Formula  Space group  Case  Method  Spin-up minus spin-down electron count in the atom's Voronoi cell [electrons]
monoclinic HfO2  P21/c  Sr on Hf's site next to a vacancy of O, charge -1, spin 1/2, on the O site with 3 Hf at a mean 2.08 Å, about C1 symmetry, nucleus: Hf with 6 O at 2.05 to 2.18 Å, with the most spin  r²SCAN on HSE06 geometries  0.282